At the r2SCAN+SOC level, the (010) Sr6GeN2 surface (space group C2/m) (10.5 Å film) shows a calculated band gap of 0.00 eV.